Simulation summary

We ran r²SCAN+rVV10 on a single Sn adatom at an A step (with a square microfacet) of Pd(111) (remark: this method missed its lab check on barriers; the slab's magnetism may be an artefact) and found that its terrace hopping barrier, upper terrace is 0.122 eV, its migration barrier along the step bottom, by hopping is 0.387 eV, its E_hop for descent over the step (from the upper edge) is 0.642 eV, its ΔEES for the hopping mechanism, ETS(descent) − ETS(terrace) is 0.680 eV, its step-edge exchange barrier for downward transport, referenced to the adatom at the upper edge is 0.270 eV and its Ehrlich–Schwoebel barrier for exchange (step-descent saddle energy minus terrace saddle energy) is 0.307 eV.
When InGaZnO₄ (R3m) containing 1.4×10²¹ cm⁻³ of P_Ga defects (11.1% of Ga sites) (Ga/Zn layer-ordered crystal, periodic neutral dopants on Cs sites, pristine r2SCAN cell, no SOC) is calculated with TASK on r²SCAN geometries (remark: the same calculation in HSE06 missed its lab check; another form is close in energy, and other methods may prefer it), the theoretical doping-induced change in the separation of the host-like conduction and valence band edges is -0.150 eV.
When the band of the bend of OH bonded to two Zr (the 2nd highest in wavenumber of 4 such; one mode per cell) at the reacting site before the step O-H* + SiMe3(NMe2) → O-SiMe3* + HNMe2 on hydroxylated (001)-oriented monoclinic ZrO₂ surface with 7.5 × 10¹⁴ bridging OH/cm² (supercell cross-section 1.1 nm²) is calculated with r²SCAN+rVV10 (remark: not checked against measurements), the integrated IR absorption intensity per cell, polarised along the surface normal is 14 km/mol.
We ran PBEsol on Sn on Al's site next to a vacancy of Al in zinc-blende AlAs in F-43m (in the lowest form on its migration path) (remark: a rival form or path lies close; not checked against measurements) and found that its trace of the relaxation volume tensor for q = -2, EF at the VBM is -8.3 Å³ and its relaxation volume ΔV_rel of the -2 charge state, Fermi energy at the conduction band edge is -0.8 Å³.
We ran r²SCAN on r²SCAN+rVV10 geometries on the reaction Si-C + CH3OH → Si-OCH3 + H-C of one molecule with one Si-C bond in hydrogenated amorphous silicon carbide (SiC:H) with 42% H (modelled as Si40C44H60) (lowest found in a search over such bonds) (remark: barely checked against measurements; the glass is a bond-switching model; probably about 0.2 eV too low, to judge by coupled cluster on molecules; the attacked bond doesn't fully break) and found that its ETS (vs. free gas + empty glass) is 1.52 eV.
We ran PBEsol on r²SCAN+rVV10 geometries on a free-standing wurtzite (P6_3mc) ZnO(0001) slab with 10 cation layers (2×2 slab model with a 36 Å² cross section, F⁻/H⁺ added to the positive/negative side, 2 per side) (remark: not checked against measurements) and found that its surface formation energy (mean of both faces, relative to the crystal and free HF at 0 K) is 0.32 J m⁻², its ΔE vs. bulk WZ (P63mc) + free HF at 0 K is 36.5 meV per cation and its reaction energy ΔE per +/− charge pair deposited on the surfaces of the adsorbate-free slab, with HF as reactant (negative if downhill) is -3.331 eV.
We ran rev-vdW-DF2 on the band of the rock of CH3 bonded to Si (the highest in wavenumber of 3 such; 3 modes per cell) at the reacting site after the step SiMe3(NMe2) → SiMe3* + NMe2* on bare Au(111) surface (supercell cross-section 1.2 nm²) (remark: such values missed their lab check in r2SCAN+rVV10; the real surface's full reconstruction is left out; the product may have lower forms) and found that its ω_harm (intensity-weighted mean) is 810 cm-1.
We ran r²SCAN+rVV10 on an In atom (bonded to 3 C, and to Co of the surface) of intact adsorbed InMe3 on CoSi₂(111) (bare, Si-Co-Si termination) (0.91 nm⁻² coverage) (remark: at best metastable, as a reacted form is lower) and found that its In–C bond length is 2.21 Å, its In–Co bond length to the surface is 2.98 Å and its height above the topmost non-hydrogen atom of the adsorbate-free surface is 2.3 Å.
When a F_{O}-Va_{La} pair in rhombohedral LAO in R-3c (minimum-energy configuration at every charge state) is calculated with HSE06 (remark: rough, as the host's stress is far from linear; the supercell may bias an open shell's anisotropy; it may have changed its form; not checked against measurements), the change in defect formation energy at -2% biaxial strain in the (001) plane for charge state -1, with the Fermi level at the VBM is 100 meV and the E_form(ε = +1%) − E_form(ε = 0), uniaxial σ ∥ [100], q = -1, EF = EV, lowest-energy orientation is -29 meV.
When Zr diffusion via vacancies in cubic hafnium monocarbide in Fm-3m (replacing hafnium, with a hafnium-site vacancy as its partner) is calculated with optB86b-vdW on r²SCAN geometries (remark: not checked against measurements), the impurity–vacancy binding energy (positive if attractive) is 0.06 eV.
When Ta occupying the Ni sublattice at the Σ9 (221)[1-10] symmetric tilt boundary of CsCl-structured NiAl (with 1.35 solute atoms per square nanometre) is calculated with r2SCAN (remark: a lower structure may exist), the minimum Ta–Ni separation is 2.51 Å, the minimum Ta–Al separation is 2.62 Å, the Bader charge of the Ta solute is -0.59 e and the Δδn (normal expansion, relative to clean GB) is 0.12 Å.
We ran HSE06 + transition-state theory with r²SCAN prefactors on interstitial H in amorphous In-Ge oxide (In:Ge = 5:1) (mean over samples) (remark: a learned potential made the glass; the activation energy is too high, to judge by measurements on In-Ga-Zn oxides) and found that its lg(D / cm² s⁻¹) at 100 °C for q = +1 is -16.7, its lg(D / cm² s⁻¹) at 200 °C for q = +1 is -13.5, its lg(D / cm² s⁻¹) at 300 °C for q = +1 is -11.5 and its lg(D / cm² s⁻¹) at 400 °C for q = +1 is -10.1.